DFT results

Crystal & Symmetry & System & Theory & Remark & Result \\
\hline
beta-Si$_3$N$_4$ & P6$_3$/m, #176 & complex formed by interstitial hydrogen and interstitial oxygen, μ$_{tot}$(q = 0) = 1 μB, μ$_{tot}$(q = -1) = 0 μB, q = 0 in a metastable atomic configuration & HISS & one charge is never the lowest (negative U); such values missed their lab check & relaxation energy (charge 0, from the geometry of charge -1) 1.49 eV; Huang Rhys factor (charge 0, from the geometry of charge -1) 31; effective phonon energy (charge 0, along the 0/-1 configuration coordinate) 44 meV; relaxation energy (charge -1, from the geometry of charge 0) 1.52 eV; Huang Rhys factor (charge -1, from the geometry of charge 0) 31; effective phonon energy (charge -1, along the 0/-1 configuration coordinate) 45 meV \\
bixbyite In$_2$O$_3$ & - & lithium on the indium site, 6-fold O-coordinated In site, mean distance 2.19 Å, total magnetic moment 1 μB for q = -1 and 0 μB for q = -2 & DFT-r2SCAN & one charge is never the lowest (negative U); from an extrapolated curve; such values missed their lab check & relaxation energy (charge -1, from the geometry of charge -2) 0.44 eV; Huang Rhys factor (charge -1, from the geometry of charge -2) 13 \\
wurtzite GaN & P6$_3$mc, #186 & complex formed by silicon on the gallium site and a vacancy on the nitrogen sublattice, spin state with total moment 0 μB for defect charge +2 and 1 μB for defect charge +1 & DFT-HSE06 & the pair isn't bound at some charges; such values missed their lab check & relaxation energy (charge +2, from the geometry of charge +1) 0.66 eV; Huang Rhys factor (charge +2, from the geometry of charge +1) 22; effective phonon energy (charge +2, along the +2/+1 configuration coordinate) 26 meV; relaxation energy (charge +1, from the geometry of charge +2) 0.66 eV; Huang Rhys factor (charge +1, from the geometry of charge +2) 21; effective phonon energy (charge +1, along the +2/+1 configuration coordinate) 27 meV \\
monoclinic HfO$_2$ & P2$_1$/c, #14 & rhodium on the hafnium site, μ$_{tot}$(q = -2) = 1 μB, μ$_{tot}$(q = -3) = 0 μB, q = -3 in a metastable atomic configuration & DFT-HSE06 & a lower electronic state was found; such values missed their lab check & relaxation energy (charge -2, from the geometry of charge -3) 2.03 eV; relaxation energy (charge -3, from the geometry of charge -2) 1.78 eV \\
α-quartz SiO$_2$ & P3$_2$21, #154 & complex formed by arsenic on the silicon site and a vacancy on the oxygen sublattice, μ$_{tot}$(q = +2) = 1 μB, μ$_{tot}$(q = +1) = 0 μB, q = +2 in a metastable atomic configuration & DFT-r2SCAN & one charge would lose its carrier to a band; from an extrapolated curve; such values missed their lab check & relaxation energy (charge +2, from the geometry of charge +1) 1.10 eV; Huang Rhys factor (charge +2, from the geometry of charge +1) 35 \\
4H-SiC & P63mc & interstitial Ir, net spin 1 μB at charge 0 and 0 μB at charge -1 & DFT-r2SCAN & such values missed their lab check & relaxation energy (charge 0, from the geometry of charge -1) 0.45 eV; Huang Rhys factor (charge 0, from the geometry of charge -1) 14; effective phonon energy (charge 0, along the 0/-1 configuration coordinate) 27 meV; relaxation energy (charge -1, from the geometry of charge 0) 0.49 eV; Huang Rhys factor (charge -1, from the geometry of charge 0) 15; effective phonon energy (charge -1, along the 0/-1 configuration coordinate) 27 meV \\
β-Ga$_2$O$_3$ & - & silver on the gallium site, 6-fold O-coordinated Ga site, mean distance 2.00 Å, total magnetic moment 1 μB for q = -1 and 0 μB for q = -2 & HISS & such values missed their lab check & relaxation energy (charge -1, from the geometry of charge -2) 1.41 eV; Huang Rhys factor (charge -1, from the geometry of charge -2) 41; effective phonon energy (charge -1, along the -1/-2 configuration coordinate) 30 meV; relaxation energy (charge -2, from the geometry of charge -1) 1.41 eV; Huang Rhys factor (charge -2, from the geometry of charge -1) 46; effective phonon energy (charge -2, along the -1/-2 configuration coordinate) 27 meV \\
As$_2$Se$_3$ & C2/m, #12 & interstitial titanium & DFT-HSE06 & a lower state may be missing; the guest may have taken a host atom's site; unreliable, as a larger cell changes the relaxation energy greatly; this method missed its lab check on levels & relaxation energy (hole capture at charge +2) 0.66 eV; mean phonon energy (hole capture at charge +2) 17 meV \\